Compound	Case	Theory	Remark	⁶⁷Zn NMR quadrupolar coupling parameter C_Q [MHz]	Electric field gradient asymmetry parameter
amorphous InGaZnO4 quenched at 270 K/ps	Zn atom (bonded to 5 O; 3.33 Å from the defect) at an O vacancy holding one H (charge -1; as H on metal; the missing O was bonded to 1 In, 1 Ga and 2 Zn; nearest metals Zn at 1.7 Å, Zn at 1.8 Å, Ga at 1.8 Å, In at 2.6 Å and Zn at 3.3 Å)	r2SCAN	such values missed their lab check; a learned potential made the glass; it may ionize in a larger cell; metals trap two of the electrons, and in HSE06 such forms are almost never as stable as charge +1	19.3	0.88